First-principles data

We ran PBE0-D3(BJ)/SMD//B3LYP-D4 on the combined attack of HF and H3O⁺ on a Ge(OGeH3)2(OH)-OGeH3 cluster representing GeO2 with Ge–O bond rupture in aqueous medium (explicit solvation by 3 extra waters, 1 molar etchant in preassociated form, associative channel) (remark: this method missed its lab check; the change with temperature is unreliable) and found that its decadic logarithm of the Eyring–Polanyi rate per bond in s⁻¹ at 80 °C with the pre-formed etchant complex at 1 mol dm⁻³ is 5.9.

We ran PBE0-D3(BJ)/SMD//B3LYP-D4 on aqueous-phase rupture of the Si–O linkage by the HF2⁻ ion in gallium silicate modeled as the cluster Si(OH)3-OGa(OH)2(H2O) (extra explicit waters: 3, etchant: 1 M, mechanism: associative) (remark: this method missed its lab check; the change with temperature is unreliable; the metal has fewer neighbors than in many solids, so may react far more easily than its film; the metal may hold too few waters; forms with a further bridge, which can be much lower, were left out) and found that its log10 of the pseudo-first-order Eyring rate constant per bond in s⁻¹ at 80 °C and 1 mol/L etchant is 6.8.

We ran r²SCAN-D4/SMD//B3LYP-D4 on Si–C bond cleavage in the SiC or SiCO cluster model SiF3-C(SiH3)3 by HF in aqueous solution (extra explicit waters: 3, etchant: 1 M, mechanism: associative) (remark: this method missed its lab check; the change with temperature is unreliable) and found that its log10 of the pseudo-first-order Eyring rate constant per bond in s⁻¹ at 80 °C and 1 mol/L etchant is -6.1.

We ran PBE0-D3(BJ)/SMD//B3LYP-D4 on HF2⁻-mediated Sc–N bond scission in the ScN model cluster Sc(OH)F(H2O)-NHSc(OH)2(H2O) in water (with 3 extra explicit water molecules and 1 M etchant, route where the new group first attaches to the metal) (remark: this method missed its lab check; the change with temperature is unreliable; the metal has fewer neighbors than in many solids, so may react far more easily than its film; the metal may hold too few waters; ωB97M-V's barriers on metals are below measured ones; forms with a further bridge, which can be much lower, were left out) and found that its log10 of the pseudo-first-order Eyring rate constant per bond in s⁻¹ at 80 °C and 1 mol/L etchant is 5.3.

When the aqueous oxidation of the In-As bond of In(OH)2(H2O)-AsH2 (a cluster model of InAs) by H2O2 (2 further explicit waters, etchant at 1 mol/L, multistep oxidation) is calculated with PBE0-D3(BJ)/SMD//B3LYP-D4 (remark: this method missed its lab check; the change with temperature is unreliable; the metal has fewer neighbors than in many solids, so may react far more easily than its film; the metal may hold too few waters; ωB97M-V's barriers on metals are below measured ones), the log10 of the pseudo-first-order Eyring rate constant per bond in s⁻¹ at 80 °C and 1 mol/L etchant is -4.8.

When OH⁻-mediated Ge–Si bond scission in the SiGe model cluster GeH2(SiH3)-SiH3 in water (no extra explicit waters, [etchant] = 1 mol/L, direct path with no adduct formed) is calculated with DLPNO-CCSD(T)/CBS//B3LYP-D4 plus ωB97M-V/SMD solvation (remark: this method missed its lab check; the change with temperature is unreliable; with so few waters the barrier may be far off; ωB97M-V's barriers for Ge and SiGe are far above those from measured etch rates), the log10 of the pseudo-first-order Eyring rate constant per bond in s⁻¹ at 80 °C and 1 mol/L etchant is -0.3.

When the aqueous cleavage of the Al-O bond of Al(OH)2(H2O)-OAl(OH)2(H2O) (a cluster model of Al2O3) by HO2⁻ (keeping its O-O bond) (3 further explicit waters, etchant at 1 mol/L, a path on which the metal first binds the new group) is calculated with PBE0-D3(BJ)/SMD//B3LYP-D4 (remark: this method missed its lab check; the change with temperature is unreliable; the metal has fewer neighbors than in many solids, so may react far more easily than its film; the metal may hold too few waters; ωB97M-V's barriers on metals are below measured ones; forms with a further bridge, which can be much lower, were left out), the log10 of the pseudo-first-order Eyring rate constant per bond in s⁻¹ at 80 °C and 1 mol/L etchant is 6.4.

When the oxidation of the Si–H bond of SiF3-H in aqueous H2O2/HCl solution (microsolvated by 3 additional waters, 1 M etchant with its components preassociated, oxidation via a stepwise route) is calculated with PBE0-D3(BJ)/SMD//B3LYP-D4 (remark: this method missed its lab check; the change with temperature is unreliable), the decadic logarithm of the Eyring–Polanyi rate per bond in s⁻¹ at 80 °C with the pre-formed etchant complex at 1 mol dm⁻³ is -0.3.

We ran ωB97M-V/C-PCM//B3LYP-D4 on the aqueous cleavage of the Sn-N bond of Sn(OH)3-NHSn(OH)3 (a cluster model of the oxidised surface of a nitride of Sn) by HF (3 further explicit waters, etchant at 1 mol/L, a path on which the metal first binds the new group) (remark: this method missed its lab check; the change with temperature is unreliable; the metal has fewer neighbors than in many solids, so may react far more easily than its film; the metal may hold too few waters; ωB97M-V's barriers on metals are below measured ones; forms with a further bridge, which can be much lower, were left out) and found that its log10 of the pseudo-first-order Eyring rate constant per bond in s⁻¹ at 80 °C and 1 mol/L etchant is 2.5.

We ran r²SCAN-D4/SMD//B3LYP-D4 on the aqueous cleavage of the Si-O bond of SiF-O at a corner of the cage Si4O6, whose other corners bear H (a cluster model of SiO2) by water (helped by H3PO4) (extra explicit waters: 3, etchant: 1 M, mechanism: associative) (remark: this method missed its lab check; the change with temperature is unreliable) and found that its log10 of the pseudo-first-order Eyring rate constant per bond in s⁻¹ at 80 °C and 1 mol/L etchant is 6.6 and its log10 of the pseudo-first-order Eyring rate constant per bond in s⁻¹ at 160 °C and 1 mol/L etchant is 6.0.

When the aqueous oxidation of the Si-Ge bond of SiH2(OH)-GeH3 (a cluster model of SiGe) by peracetic acid with HF (3 further explicit waters, etchant at 1 mol/L, its parts already together, multistep oxidation) is calculated with ωB97M-V/C-PCM//B3LYP-D4 (remark: this method missed its lab check; the change with temperature is unreliable; ωB97M-V's barriers for Ge and SiGe are far above those from measured etch rates), the decadic logarithm of the Eyring–Polanyi rate per bond in s⁻¹ at 80 °C with the pre-formed etchant complex at 1 mol dm⁻³ is -2.3.

When the aqueous cleavage of the Si-Si bond of Si(OH)3-SiH2PH2 (a cluster model of phosphorus-doped silicon) by water (model with 3 extra explicit waters, reacting associatively in pure water) is calculated with ωB97M-V/C-PCM//B3LYP-D4 (remark: this method missed its lab check; the change with temperature is unreliable), the common logarithm of the transition-state theory (TST) rate per bond per second in pure water at 80 °C is -3.4 and the common logarithm of the transition-state theory (TST) rate per bond per second in pure water at 160 °C is -2.1.